hydroxylated hexagonal La2O3(0001) with a surface OH concentration of 10.0 × 10¹⁴ cm⁻², reaction O-AlEt2* + H2O → O-AlEt(OH)* + C2H6 (co-reactant's ligand exchange; following O-H* + AlEt3 → O-AlEt2* + C2H6; the grafted Al is bonded to one O and one OH of the surface), A = 1.20 nm² per surface cell; r²SCAN+rVV10 (remark: the saddle covers only a later part of the step); q_Bader of the reacting Al atom at the TS 2.50 e; q_Bader of the reacting C atom at the TS -0.46 e
6-fold site of α-AlF3(01-12), ligand transfer F* + SiHCl(CH3)2 → H* + SiFCl(CH3)2, which hands H to a top Al atom (originally bonded to 6 F), surface area of 1.92 nm² per cell; r²SCAN+rVV10; net Bader charge on the reacting Al atom at the saddle point 2.62 e; net Bader charge on the reacting F atom at the saddle point -0.89 e; net Bader charge on the reacting Si atom at the saddle point 2.95 e; net Bader charge on the reacting H atom at the saddle point -0.75 e